Computed values

Within r2SCAN+rVV10, Sc5Ga2Sb in I4/mcm is found to have a net spin moment of 0.26 μB/atom.

Within r2SCAN+rVV10, monoclinic Ta₃SBr₇ in Cm is found to have a bulk modulus of 35 GPa.

Within strained cells' stresses (r2SCAN), tetragonal ZnBeO₂ in I4̄2d (temperature: 300, bands: hse06, carriers: electrons, doping: 18) is found to have a P-wave modulus (AMSET input) of 297 GPa.

rhombohedral CdNi₂TeO₆ in R3 (gap: HSE06, wavelength: 589, thickness: 500) was studied in an independent-particle absorption spectrum (r2SCAN+U, shifted to HSE06's gap), where its computed absorption onset relative to the band gap equals 0.68 eV, its refractive index at 589 nm equals 2.10 and its birefringence at 589 nm equals 0.022.